compound & symmetry & functional & ion-clamped dielectric constant \\
\hline
Rb₂LiRhBr₆ & P-3m1, No. 164 & r2SCAN meta-GGA & 3.61 \\